* α-LiSiON, 300 K: DFT (r2SCAN) median speed (heat carriers along the best direction) 4.2 km/s, median lifetime (heat carriers along the best direction) 11 ps
* YMoN₃ (C2/c), 300 K: DFT (r2SCAN) median speed (heat carriers along the worst direction) 2.0 km/s, median lifetime (heat carriers along the worst direction) 11 ps